Computed values

At the HSE06 level, Co4PtFe (space group Pmm2) shows a calculated energy gap of 0.00 eV.
At the SevenNet-l3i5 (machine-learned potential) level, orthorhombic CoFe₄Ni₃ (space group Fmm2, #42) (remark: not the ground state) shows an enthalpy of formation of -0.08 eV/atom.